At the HSE06+D3 level, In2Al5GaTe4S4 (Cm) ((100) in-plane biaxial strain of +1.2%) shows a unit-cell edge length a of 34.10 Å, a cell parameter along the b axis of 3.918 Å, a cell length c of 6.784 Å, a calculated density of 4.011 g/cm^3, a mean NN distance of 2.525 Å and a d_min(Ga–first shell) of 2.460 Å.
At the r2SCAN level, HfCoIn5 (P4/mmm) shows a volume per atom of 20.7 A^3/atom.
At the evGW@r²SCAN level, CsBiCl6 (R-3m) shows a calculated smallest direct gap of 4.073 eV.
According to HSE06, La2PbHfO6 (R3) has an enthalpy of formation of -3.09 eV per atom.
According to rev-vdW-DF2, In6S4Se2Te3 (Cm) (with the lattice vectors of Sb6S4Se2Te3) has a mean NN distance of 2.655 Å and a mean distance d_avg of the 6 nearest atoms from the In site of 2.885 Å.
According to PET-MAD-S 1.6 (machine-learned potential), Cu4Si2TeSe5 (Cm) has an incompressibility of 66 GPa.
According to r2SCAN, ordered Cs0.5Li1.5S (P-4m2) has a calculated E_g of 2.31 eV.
At the r2SCAN level, ScTe (P63/mmc) ((0001) plane strained biaxially by +2%, remaining dimensions unchanged) shows a mean NN distance of 2.958 Å, a d_min(Sc–first shell) of 2.936 Å and a distance from scandium to the furthest atom in its first coordination sphere of 3.023 Å.
At the r²SCAN+D3(BJ) level, alpha-tetrathiafulvalene (C6H4S4) (external pressure of 2 GPa) shows a frequency of the lowest Γ-point optical mode (negative values denote imaginary frequencies) of 52.75 1/cm.
When CuCr2Te4 (spinel, Fd-3m) is measured, the ordered moment is 3.1118 μB (for Cr, 4.2 K, B site). At the LDA (VWN) level, CuCr2Te4 (Fd-3m) (FM configuration) shows a density of electronic states g(E) within roughly 0.4 eV on either side of the Fermi level of 0.321 states/eV per atom, a spin polarisation of the electronic states near the Fermi level of 41.06 % and a largest single-site spin moment (m_max) of 2.825 μB.
According to r2SCAN, Re3Se2Te4 (P-6m2) has a density of electronic states g(E) within roughly 0.2 eV on either side of the Fermi level of 0.502 states/eV per atom, a spin polarisation of the electronic states near the Fermi level of 68.68 % and a largest single-site spin moment (m_max) of 0.888 μB.
According to HSEsol+SOC, Sc3Zn4Si2 (P-62m) has a calculated E_g of 0.00 eV.